First-principles data

At the LDA level, tungsten-doped tetragonal Hf0.5Zr0.5O2 (P42/nmc), 12.5% of cation sites occupied by W, with compensating vacancies on 6.25% of cation sites (0 GPa, Zr14Hf12W4O64 quasirandom supercell, single configuration) (remark: not checked against measurements; the tetragonal cell is distorted, and is tetragonal only on average) shows an ε_∞ (mean) of 5.50.
At the LDA level, monoclinic (P21/c) Hf0.5Zr0.5O2 with Se on 3.12% of the anion sites (0 GPa, Hf16Zr16O62Se2 quasirandom supercell, single configuration) (remark: not checked against measurements) shows an ε_∞ (mean) of 5.56.
According to PBEsol, P21/c HfO2 with 3.12% of the cations replaced by Ba, charge-balanced by O vacancies at 1.56% site concentration (0 GPa, Hf31BaO63 quasirandom supercell, single configuration) (remark: not checked against measurements) has an ε_∞ (mean) of 4.94.
According to HSE06, tetragonal (P42/nmc) HfO2 with Gd on 3.12% of the cation sites and Nb on 3.12% of the cation sites (stress-free, one quasi-random Hf30GdNbO64 cell) (remark: not checked against measurements) has an ε_∞ (mean) of 4.48.
According to r2SCAN, Hf0.5Zr0.5O2 (polar orthorhombic, No. 29) doped with V on 12.5% of cation sites and N on 6.25% of anion sites (0 GPa, Hf14Zr14V4O60N4 quasirandom supercell, single configuration) (remark: not checked against measurements; the polar phase is strongly distorted) has an ε_∞ (mean) of 5.21.
At the PBEsol level, silicon-doped tetragonal-phase ZrO2 (P42/nmc), doping level 6.25% of cation sites (Zr30Si2O64 SQS supercell, one configuration, matched to the polar phase's (001) plane at +1% biaxial strain, own lowest-energy orientation) (remark: not checked against measurements; the tetragonal cell is distorted, and is tetragonal only on average) shows an ε_∞ (mean) of 5.32.
According to r2SCAN+rVV10, silicon-doped tetragonal-phase HfO2 (P42/nmc), doping level 6.25% of cation sites (Hf30Si2O64 SQS supercell, one configuration, matched to the polar phase's (001) plane at -2% biaxial strain, own lowest-energy orientation) (remark: not checked against measurements; the tetragonal cell is distorted, and is tetragonal only on average) has an ε_∞ (mean) of 4.60.
At the LDA level, P21/c HfO2 co-doped with 12.5% Sc on the cation sublattice and 6.25% F on the anion sublattice (0 GPa, Hf28Sc4O60F4 quasirandom supercell, single configuration) (remark: not checked against measurements) shows an ε_∞ (mean) of 4.83.
At the LDA level, HfO2 (polar orthorhombic Pca2₁) doped with Dy on 12.5% of the cation sublattice and charge-balanced by vacancies on 3.12% of O sites (0 GPa, Hf28Dy4O62 quasirandom supercell, single configuration) (remark: not checked against measurements) shows an ε_∞ (mean) of 5.02.
According to HSE06, P21/c ZrO2 with 9.38% of the cations replaced by Ni, charge-balanced by O vacancies at 4.69% site concentration (0 GPa, Zr29Ni3O61 quasirandom supercell, single configuration) (remark: not checked against measurements) has an ε_∞ (mean) of 4.41.
At the LDA level, tetragonal (P42/nmc) Hf0.5Zr0.5O2 with uncompensated vacancies on 1.56% of the O sites (clamped to the polar phase's (111) plane at -2% biaxial strain, in its own lowest orientation, one quasi-random Hf16Zr16O63 cell) (remark: not checked against measurements; the tetragonal cell is distorted, and is tetragonal only on average) shows an ε_∞ (mean) of 5.46.
At the r2SCAN level, t-phase (P42/nmc) ZrO2 with Al and Ce dopants on 6.25% and 3.12% of the cation sites and compensating vacancies on 1.56% of the O sublattice (0 GPa, Zr29Al2CeO63 quasirandom supercell, single configuration) (remark: not checked against measurements; the tetragonal cell is distorted, and is tetragonal only on average) shows an ε_∞ (mean) of 4.97.
At the r2SCAN+rVV10 level, ZrO2 (polar orthorhombic Pca2₁) doped with Sc on 12.5% of the cation sublattice and charge-balanced by vacancies on 3.12% of O sites (0 GPa, Zr28Sc4O62 quasirandom supercell, single configuration) (remark: not checked against measurements; the polar phase is strongly distorted) shows an ε_∞ (mean) of 4.94.
At the LDA level, ZrO2 (polar orthorhombic Pca2₁) doped with Mg on 3.12% of the cation sublattice and charge-balanced by vacancies on 1.56% of O sites (0 GPa, Zr31MgO63 quasirandom supercell, single configuration) (remark: not checked against measurements) shows an ε_∞ (mean) of 5.41.
At the r2SCAN+rVV10 level, polar orthorhombic (Pca21) ZrO2 with Al on 9.38% of the cation sites and V on 9.38% of the cation sites (stress-free, one quasi-random Zr26Al3V3O64 cell) (remark: not checked against measurements; the polar phase is strongly distorted) shows an ε_∞ (mean) of 5.18.
According to PBEsol, P21/c ZrO2 with 18.8% of the cations replaced by Sc, charge-balanced by O vacancies at 4.69% site concentration (0 GPa, Zr26Sc6O61 quasirandom supercell, single configuration) (remark: not checked against measurements) has an ε_∞ (mean) of 5.09.